surface reaction NH(ads) → H(ads) + N(ads) on Al-terminated Ni2Al3(10-11) by rev-vdW-DF2 => length of the breaking N-H bond in the transition state 1.46 Å, magnitude of the TS imaginary frequency with the slab atoms held fixed 1565 cm^-1, net QTAIM charge on the adsorbate in the transition state -2.35 e, ZPVE correction to the forward barrier height -0.18 eV
alpha-gallium nitride, interstitial Rh, charge +1, spin 1, about C3v symmetry, nucleus: N with 4 Ga at 1.94 to 2.05 Å and 1 Rh at 2.42 Å, 2.42 Å from the atom with the most spin, mean of 3 alike by hybrid DFT (HSE06) => ¹⁴N isotropic hyperfine coupling constant 18.8 MHz, ¹⁴N dipolar HFCC A_dip (A∥ = A_iso + 2A_dip) 2.37 MHz, e²Qq/h (¹⁴N) -0.58 MHz, EFG asymmetry parameter η 0.58, net spin within the atom's Voronoi cell 0.091 electrons, l = 0 projected spin population in the atom's PAW sphere 0.013 electrons
reaction in water in which ClO⁻ oxidizes the Si-H bond of Si(GeH3)3-H (a molecular model of SiGe), 3 further explicit waters, etchant at 1 mol/L, an alternative to the lowest path found, one-step oxidation by r²SCAN-D4/SMD//B3LYP-D4 (remark: this method missed its lab check; only the oxidant's O transfer was searched, and its Cl transfer may be much faster) => activation free energy at 25 °C (largest rise from the reactants or any earlier minimum) 49.5 kJ/mol
hydrolysis of the Si–Si bond in the SiGe cluster model Si(OH)3-Si(GeH3)3 in aqueous solution, 3 further explicit waters, in pure water, an alternative to the lowest path found, associative path by r²SCAN-D4/SMD//B3LYP-D4 (remark: this method missed its lab check) => activation free energy at 25 °C (largest rise from the reactants or any earlier minimum) 74.6 kJ/mol
otherwise clean AlN(10-10) surface, reaction Ga(C2H5)3(g) + NH2* → NH(Ga(C2H5)2)* + C2H6(g) (exchange with a surface group; the two bonds swap partners) at a surface Al atom, a neighbouring N bears H, 1.23 nm² cell by transition-state theory on rev-vdW-DF2//r²SCAN+rVV10 (remark: not checked against measurements; crowded by its periodic images) => log10[k(1100 °C)/s⁻¹], starting from the adsorbed state 7.2, log10[k(1350 °C)/s⁻¹], starting from the adsorbed state 8.2, log10[k(1600 °C)/s⁻¹], starting from the adsorbed state 8.9
dissociation of adsorbed SiH3N(CH3)2 into adsorbed SiH2N(CH3)2 and H on the Br-covered, Si-terminated NbSi2(10-12) surface (6.5 Br nm⁻²), 1.53 nm² cell by RPBE//rev-vdW-DF2 (remark: the surface itself rearranges; the layer rearranges into a higher form than its reference, and a lower one may exist; getting through the layer probably has a higher barrier) => transition-state energy relative to the gas-phase reactant 1.86 eV
one In adatom on F/TiN(111) (θ_F = 1 ML, F on the sites of the next N layer) by rev-vdW-DF2 (remark: the same calculation in r2SCAN+rVV10 missed its lab check on metal adatoms; an idealized termination) => energy of adsorption from the free atom (negative for stable adsorption) -1.061 eV
pyridine adsorbed on bare Nb(110), coverage 0.81 per nm², intact by vdW-DF2 => shortest interfacial N-Nb bond, adsorbate N to substrate Nb 2.12 Å
HfZrO4 (HZO) (Pc), Al–C complex (Al_Hf–C_O), polar orthorhombic phase, Hf and Zr in alternate (001) planes, charge 0, spin 1/2, on the O site with 2 Hf and 1 Zr at a mean 2.11 Å, about C1 symmetry, nucleus: Hf with 7 O at 2.09 to 2.28 Å, 3.11 Å from the atom with the most spin by PBEsol on HSE06 geometries => net spin within the atom's Voronoi cell 0.009 electrons
clean Cu(111), Cl atom (in AlCl2; bonded to Al) of the adsorbed product of the step AlCl3 → AlCl2* + Cl*, coverage 1.14 per nm² by r²SCAN on r²SCAN+rVV10 geometries (remark: the product may have lower forms) => ground-state QTAIM charge of Cl -0.80 e, Bader charge of Cl with the core hole (hole charge included) -0.05 e, gain in QTAIM electron population of the adsorbate due to the core hole (exaggerates the charge transfer) 0.70
amorphous indium gallium zinc oxide with an atomic ratio of In:Ga:Zn = 1:4:1, O atom (bonded to 1 In and 2 Ga; 3.39 Å from the defect) at interstitial H (charge -1; as a hydroxyl; nearest metals Ga at 2.4 Å, Ga at 2.6 Å, Zn at 2.7 Å, Ga at 2.8 Å and In at 3.0 Å) by DFT (r2SCAN) (remark: not checked against measurements; a learned potential made the glass; it may ionize in a larger cell; metals trap two of the electrons, and in HSE06 such forms are almost never as stable as charge +1; without the cell's charged background, about 0.2 eV higher per unit of positive charge; with the core hole its sign may differ) => initial-state O 1s core-level binding energy shift relative to the O average in the defect-free film -0.18 eV, initial-state O 1s core-level shift (CLS) from the same atom's binding energy in the pristine structure 0.13 eV
amorphous indium gallium zinc oxide with an atomic ratio of In:Ga:Zn = 1:1:2, O atom (bonded to 1 Ga and 2 Zn at 1.82 to 1.97 Å), defect-free, quenched sample 8 by LAK on r²SCAN geometries (remark: such values missed their lab check; a learned potential made the glass; the sign means little, as η is near 1) => ¹⁷O NMR quadrupolar coupling parameter C_Q -4.15 MHz
amorphous indium-zinc oxide (1:5 In:Zn), O atom (bonded to 3 In and 1 Zn; 3.18 Å from the defect) at an O vacancy (charge +2; the missing O was bonded to 1 In and 3 Zn; nearest metals Zn at 2.0 Å, Zn at 2.2 Å, Zn at 2.5 Å, In at 2.6 Å and In at 3.3 Å) by DFT (r2SCAN) (remark: such values missed their lab check; a learned potential made the glass) => ¹⁷O NMR quadrupolar coupling parameter C_Q 3.12 MHz, EFG asymmetry parameter η 0.59
monoclinic hafnia, N–Zr complex (N_O–Zr_Hf), charge +2, spin 1/2, on the O site with 3 Hf at a mean 2.08 Å, about C1 symmetry, nucleus: Zr with 6 O at 2.04 to 2.28 Å and 1 N at 2.15 Å, part of the defect, 2.15 Å from the atom with the most spin by hybrid DFT (HSE06) => e²qQ/h (⁹¹Zr) 44.7 MHz, EFG asymmetry parameter η 0.70, net spin within the atom's Voronoi cell -0.006 electrons, l = 0 projected spin population in the atom's PAW sphere -0.002 electrons, integrated d spin density inside the atomic PAW sphere -0.008 electrons
reaction [Co(H2O)6]²⁺ + C6H18N4 ⇌ [Co(C6H18N4)(H2O)2]²⁺ + 4 H2O in aqueous solution, ligand, in any protonation state: triethylenetetramine by r²SCAN-D4/SMD//B3LYP-D4 with no outer waters (remark: the same calculation in ωB97M-V/SMD missed its lab check; the method's mean absolute error on like measurements is 10.1 log units) => log10 of the stability constant at 25 °C 24.4
MoSSe bilayer on the AbA BcB-to-AbA CaC sliding path, upper layer S-Mo-Se and lower layer Se-Mo-S (bottom to top), at +2% biaxial strain, sites lettered from the bottom, anions in capitals by r²SCAN+rVV10 (remark: not checked against measurements) => γDW (shear, Frenkel-Kontorova) 0.888 eV/nm, tensile domain-wall energy per unit length in the FK model 1.445 eV/nm, width of a tensile stacking boundary according to the Frenkel-Kontorova model 5.99 nm
O3(ads) → O2(ads) + O(ads) on Me-amd-precovered (2.5 nm⁻²) Ir(111), 1.61 nm² cell, Me-amd: N,N'-dimethylacetamidinate by optB88-vdW//rev-vdW-DF2 (remark: the same calculation in rev-vdW-DF2 missed its lab check on clean surfaces' barriers; no saddle was found on the path) => barrier along the proposed path, relative to the gas-phase reactant -3.23 eV
amorphous indium gallium zinc oxide with an atomic ratio of In:Ga:Zn = 2:2:1, hydroxyl's O at interstitial H (charge -1; with two electrons trapped on metals) by HSE06 ΔSCF on r²SCAN geometries (remark: a learned potential made the glass; without the cell's charged background, about 0.2 eV higher per unit of positive charge; some sites may ionize in a larger cell; some sites aren't minima in HSE06; some sites include a lasting rearrangement of the glass; most sites are probably less stable than at charge +1) => mean shift in O 1s core-electron binding energy (ΔCEBE) across 33 sites, measured from the oxygen average in the defect-free film 0.97 eV, O 1s core-level binding energy shift relative to the O average in the defect-free film (minimum over 33 sites) 0.01 eV, maximum ΔEB(O 1s) over 33 sites, referenced to the mean for O in the defect-free film 2.20 eV, O 1s core-level shift (CLS) averaged over the 5 sites with 2 In as bonded neighbours and referenced to the mean O binding energy in the defect-free film 0.50 eV
thermally activated atomic layer deposition of Ni2Si via a Ni(CO)4–Si2H6 pulse sequence on (100)-oriented, nickel-terminated δ-Ni2Si (unit cell with b < a < c), doses: 10 Pa for 2 s then 100 Pa for 10 s, with 5 s purges by a mean-field microkinetic model on RPBE//rev-vdW-DF2 (worse than guessing on published processes) (remark: this model missed its lab check; growth from the precursor alone may be false; the model has no sink for the precursor's carbon, so any that stays limits growth; saturation is unsure, as dense layers rebuild the surface; unlimited, CVD-like growth from an endless supply of gas, off the film's composition, with solid C favoured) => net Ni GPC at 200 °C 1700 atoms/nm², net Si GPC at 200 °C 3500 atoms/nm², net Ni GPC at 300 °C 28000 atoms/nm², net Si GPC at 300 °C 56000 atoms/nm²
amorphous indium-zinc oxide (2:1 In:Zn), O atom (bonded to 4 In; 2.95 Å from the defect) at an O vacancy (charge 0; the missing O was bonded to 3 In and 1 Zn; nearest metals In at 1.2 Å, In at 2.2 Å, In at 2.4 Å, Zn at 2.6 Å and In at 3.6 Å) by DFT (r2SCAN) (remark: not checked against measurements; a learned potential made the glass; it may ionize in a larger cell; with the core hole its sign may differ) => initial-state O 1s core-level binding energy shift relative to the O average in the defect-free film 0.03 eV, initial-state O 1s core-level shift (CLS) from the same atom's binding energy in the pristine structure 0.11 eV
an α-In2Se3-type monolayer of Ga2S2Se (S-Ga-S-Ga-Se from the bottom), the polar form is the one with its fourfold metal below, in the reversed form with its fourfold metal above, on the polar form's lattice by HSE06 on r²SCAN+rVV10 geometries (remark: not checked against measurements) => E_VBM − E_vac(top) at 0.32 of the way from Γ to M -5.813 eV, conduction band minimum at M relative to the top vacuum level -2.942 eV
second intermediate in the aqueous cleavage of the Si-O bond of SiF3-OSi(OH)3 (a cluster model of SiO2) by acid hydrolysis with H3O⁺, 6 further explicit waters, etchant at 1 mol/L, associative path; at this point: adduct by ωB97M-V/SMD//B3LYP-D4 => Wiberg bond index of the Si–O bond to the leaving group 0.42, central Si atomic charge (IAO) 2.04 e, IAO charge on the leaving O -0.87 e
breaking of the Si-Ge bond in a cluster model of SiGe, Si(GeH3)(OH)2-GeH3, on reaction with HF2⁻ in the aqueous phase, 4 further explicit waters, etchant at 1 mol/L, associative path by LC-ωPBE-D3(BJ)/SMD//B3LYP-D4 (remark: this method missed its lab check) => Gibbs free energy of the reactant complex relative to the separated reactants at 25 °C 15.4 kJ/mol, relative Gibbs energy of TS1 (Si-F formation, 25 °C, separated reactants taken as zero) 51.8 kJ/mol, free energy of intermediate 1 (adduct) at 25 °C with respect to the separated reactants 39.1 kJ/mol, free energy of the second transition state (Si–Ge bond breaking) relative to the isolated reactants at 25 °C 53.8 kJ/mol, Gibbs free energy change at 25 °C from the separated reactants to the second intermediate, with the bond broken and a new group bonded to the central atom 35.4 kJ/mol, free energy of the third transition state (2 hydrogen transfers) relative to the isolated reactants at 25 °C 35.3 kJ/mol
Al(C2H5)3* → Al(C2H5)2* + C2H5* on Ti-precovered, Al-terminated Al3Ti(110) (17.9 Ti/nm²), 1.4 nm² cell by r²SCAN+rVV10//rev-vdW-DF2 (remark: the same calculation in rev-vdW-DF2 missed its lab check on clean surfaces' barriers; may include the slab's own magnetism; the program warned about an electronic state; an adsorbed state may be short-lived; it may split as it lands; no saddle, and the path may rise further) => energy of the highest point on the proposed path relative to the adsorbed reactant 0.03 eV